First-principles data

* Co₃Ru₃MoTi [P4̄m2, No. 115]: SevenNet-0 (machine-learned potential) V/N 13.0 Å³/atom
* SnIrCoSc₃ [I4/mmm, No. 139]: SevenNet-0 (machine-learned potential) ΔHf -0.73 eV per atom
* Al₃RuTa₂ [P6₃/mmc, No. 194]: HSE06 hybrid DFT near-Fermi-level density of states (DOS, window half-width ≈ 0.4 eV) 0.498 states/eV per atom
* Sn₂AgNi₂Pd [Cmmm, No. 65]: HSE06 hybrid DFT Debye temperature (elastic) 263.6 K